Simulation summary

Within DFT (r2SCAN), the (0 1 0) facet of B1 Cu1 Pt2 (Cmcm) is found to have an E_surf of 1.68 J/m^2.
The (1 1 0) facet of Ni1 Sc1 (Pm-3m) (no spin) was studied in DFT (r2SCAN), where its E_surf equals 1.45 J/m^2.
The (1 0 1) facet of Hf2 Mg1 N3 (Pnma) was studied in DFT (r2SCAN), where its E_surf equals 1.76 J/m^2.
The (0 1 0) facet of As1 Pd1 Pt2 (Cmcm) was studied in DFT (r2SCAN), where its E_surf equals 0.80 J/m^2.
Within r2SCAN+rVV10, the (010) surface of Ag2CdSiO4 (Pc) is found to have an E_surf of 0.78 J/m^2.
Within DFT (r2SCAN), the (2 1 3) facet of Be1 Cu1 Ge1 N4 P1 (I-4) (remark: may be polar) is found to have an E_surf of 2.00 J/m^2.
Within DFT (r2SCAN), the (1 3 0) facet of Au5 Zn1 (Cmmm) is found to have an E_surf of 0.93 J/m^2.
The (111) surface of Zr4MoGe3 (I4/mcm) was studied in DFT-LDA, where its E_surf equals 2.15 J/m^2.
The (101) surface of Mg2Cu (Fddd) was studied in DFT (r2SCAN), where its E_surf equals 1.00 J/m^2.
The (0 1 0) facet of H1 Mo5 Ta1 Te8 (P-1) was studied in DFT (r2SCAN), where its E_surf equals 0.30 J/m^2.
The (110) surface of BiCuCl4 (P4122) was studied in DFT (r2SCAN), where its E_surf equals 0.15 J/m^2.
The (11-2) surface of Ni4Pt5 (C2/m) was studied in DFT (r2SCAN), where its E_surf equals 1.84 J/m^2.